Simulation summary

Al2LaMg (P4/mmm, No. 123) was studied in LDA (remark: doubtful), where its average vF equals 4.968 10⁵ m/s.